Simulation summary

Formula & Space group & System & Method & E$_f$ [eV atom⁻¹] \\
\hline
PbFCl-type barium fluoroiodide & - & - & DFT-r2SCAN & -3.20 \\
tetragonal RhAu$_4$ & I4/m, No. 87 & - & r2SCAN+rVV10 & 0.10 \\
rhombohedral Ba$_2$NF & R$\bar{3}$m, No. 166 & - & DFT-r2SCAN & -1.97 \\
rhombohedral Sc$_7$Hf$_{28}$PN$_{35}$ & R3, No. 146 & non-spin-polarized & DFT-r2SCAN & -1.86 \\
tetragonal Cs$_2$K$_2$TeO$_5$ & P4$_2$/mnm, No. 136 & - & DFT-r2SCAN & -1.61 \\
Sc4ZrNi2Bi & I4/mcm & - & DFT-r2SCAN & -0.45 \\
monoclinic CaVSiO$_5$ & P2$_1$/c, No. 14 & - & DFT-HSE06 & -2.96 \\
rhombohedral V$_3$Cr$_4$ & R3m, No. 160 & - & DFT-PBEsol & -0.07 \\
CaGa2S4 & P21/c & - & DFT-HSE06 & -1.26 \\
triclinic NiMo$_6$Te$_8$ & P1, No. 1 & - & r2SCAN+rVV10 & -0.28 \\
orthorhombic ZrSnTe$_4$ & Cmc2$_1$, No. 36 & - & DFT-r2SCAN & -0.64 \\
τ-Nb$_2$Co$_{21}$B$_6$ & - & - & DFT-r2SCAN & -0.19 \\
tetragonal BaTi$_2$As$_2$O & P4/mmm, No. 123 & - & DFT-r2SCAN & -1.81 \\
orthorhombic Tl$_2$Pd$_3$S$_4$ & Fmmm, No. 69 & - & r2SCAN+rVV10 & -0.44 \\
cubic Pr$_3$InC & Pm$\bar{3}$m, No. 221 & - & DFT-r2SCAN & -0.43 \\
Na2MgBr4 & I4/mmm & - & r2SCAN+rVV10 & -1.61 \\